Computed values

DFT-LDA run on ordered In0.375Ga0.625N [Pm, No. 6], +0.5% biaxial strain in the (001) plane finished: calculated direct band gap = 0.838 eV